Simulation summary

Q: What does r2SCAN+rVV10 give for P-4m2 CdZnTe2(001) [zincblende (100)] on R-3m LaCuO2(01-12)?
A: The W_sep is 0.73 J m-2, the shortest nearest-neighbor distance across the interface is 1.96 Å and the interface dipole is 1.40 eV.

Task: estimate the r2SCAN with HSE06 band edges result for AuGa2 on BeTe(001) (remark: this method failed a lab check: a barrier's change between two contacts on one III–V crystal; this method failed a lab check: a barrier's change between two nitrides or other such compounds on Si or Ge).
Answer: electron barrier height 1.52 eV and hole barrier height 0.89 eV

Task: estimate the r2SCAN+rVV10 with HSE06 band edges result for P4/mmm MnPt(110) on P-3m1 HfS2(0001) (remark: this method failed a lab check: a barrier's change between two metals on one substrate).
Answer: electron barrier height 0.23 eV and hole barrier height 1.61 eV

Q: What does r²SCAN give for P substituting for As at the Al0.25Ga0.75As/GaAs(001) heterointerface (1.56·10¹⁴ at./cm²)?
A: The dopant energy at the interface relative to that in bulk GaAs is -0.03 eV, the dopant energy at the interface relative to that in bulk Al0.25Ga0.75As is 0.00 eV, the solute energy within Al0.25Ga0.75As referenced to that within GaAs is -0.03 eV and the shift in band alignment of Al0.25Ga0.75As with respect to GaAs is 0.00 eV.

Q: What does r2SCAN with HSE06 band edges give for the NiB/InP(001) interface (remark: this method failed its lab check)?
A: The electron barrier height is 0.30 eV and the hole barrier height is 1.04 eV.

Task: estimate the dielectric-dependent PBE0 result for amorphous Mg0.8Ti0.2O0.87N0.22 on GaSb (remark: a learned potential made the glass; this method failed its lab check).
Answer: theoretical insulator bandgap E_g 4.821 eV

Task: estimate the r2SCAN+rVV10 result for the Ac(111) [Fm-3m]/YF3(101) [Pnma] interface (remark: this method failed a lab check: work of separation).
Answer: W_sep 0.78 J m-2

Task: estimate the r²SCAN result for a Si channel with an a-BaSiO3 dielectric (remark: a learned potential made the glass; this method failed its lab check).
Answer: gate dielectric density 3.955 g/cm^3 and gate dielectric optical permittivity ε_opt 2.656

Q: What does r2SCAN+rVV10 give for the NiGe(011) [Pnma]/Cu3Al(100) [Pmmn] interface?
A: The W_sep is 2.36 J m-2, the shortest nearest-neighbor distance across the interface is 2.29 Å and the work function difference (NiGe minus Cu3Al) is -0.08 eV.

Task: estimate the r²SCAN result for the interface between largely disordered TiZr and a-HfO2, with 4.5 O/nm² at the interface (remark: a learned potential made the glass).
Answer: Φ_m of the separated electrode 3.646 eV

Q: What does r2SCAN+rVV10 give for P-3m1 ZrS2(0001) on R-3c IrF3(0001)?
A: The W_sep is 0.93 J m-2, the shortest nearest-neighbor distance across the interface is 2.27 Å and the interface dipole is -1.25 eV.

Task: estimate the r2SCAN+rVV10 result for C2/c SrAl4O7(001) on I-42d CuInTe2(110).
Answer: W_sep 0.65 J m-2, shortest nearest-neighbor distance across the interface 2.12 Å and interface dipole 0.00 eV

Q: What does r2SCAN+rVV10 give for Cmcm VB(010) on P-3m1 PdTe2(0001)?
A: The W_sep is 2.93 J m-2, the shortest nearest-neighbor distance across the interface is 2.62 Å and the work function difference (VB minus PdTe2) is -0.65 eV.

Q: What does r²SCAN give for the ReO3/3C-SiC(110) interface?
A: The specific interfacial energy is -2.18 J m-2.

Task: estimate the HSE06 + SOC result for the In0.1875Al0.3125Ga0.5P–Zn0.125Mg0.875S0.875Te0.125 heterointerface grown on MgS(110) (remark: this method failed a lab check: barrier for electrons).
Answer: conduction-band offset (Zn0.125Mg0.875S0.875Te0.125 minus In0.1875Al0.3125Ga0.5P) 0.201 eV

Q: What does r²SCAN give for the WIr/AlGaN2(0001) interface?
A: The specific interfacial energy is 2.46 J m-2.

Q: What does r2SCAN+rVV10 with HSE06 band edges give for a GeS(001) [Pnma]/InGaAs2(100) [P-4m2] [zincblende (110)] stack?
A: The valence-band offset (GeS minus InGaAs2) is -0.21 eV and the conduction-band offset (GeS minus InGaAs2) is 0.92 eV.

Q: What does r2SCAN with HSE06 band edges give for the ScRh3/diamond(001) interface (remark: this method failed its lab check)?
A: The electron barrier height is 4.20 eV and the hole barrier height is 1.10 eV.

Task: estimate the r2SCAN+rVV10 result for the BeF2(10-10) [P3_121]/K3Sb(0001) [P6_3/mmc] interface.
Answer: W_sep 0.82 J m-2, shortest nearest-neighbor distance across the interface 2.36 Å and interface dipole 2.86 eV

Q: What does r2SCAN+rVV10 give for Li(110) in contact with PbO(001) (litharge structure) (remark: this method failed its lab check)?
A: The W_sep is 0.31 J m-2, the work of adhesion (limited to the metal's work of cohesion) is 0.31 J m-2 and the θ_c is 116 degrees.

Task: estimate the a dielectric-dependent hybrid + SOC result for the K0.5Na0.5Ta0.5Nb0.5O3–KTa0.5Sb0.5O3 heterointerface grown on KTa0.5Sb0.5O3(001) (remark: this method failed a lab check: barrier for electrons).
Answer: conduction-band offset (KTa0.5Sb0.5O3 minus K0.5Na0.5Ta0.5Nb0.5O3) 1.181 eV

Q: What does r2SCAN+rVV10 give for the LaPt2(110) [Fd-3m]/AlP(110) [F-43m] interface?
A: The shortest nearest-neighbor distance across the interface is 2.33 Å and the interface dipole is -1.50 eV.

Q: What does r2SCAN+rVV10 give for Ni(111) in contact with Si2N2O(010) (sinoite structure) (remark: this method failed its lab check)?
A: The W_sep is 2.42 J m-2, the work of adhesion (limited to the metal's work of cohesion) is 2.42 J m-2 and the θ_c is 91 degrees.

Task: estimate the r2SCAN+rVV10 with dielectric-dependent hybrid r2SCAN band edges result for a ZnGeP2(110) [I-42d]/GaP(110) [F-43m] stack (remark: not checked against measurements).
Answer: valence-band offset (ZnGeP2 minus GaP) 0.16 eV and conduction-band offset (ZnGeP2 minus GaP) -0.27 eV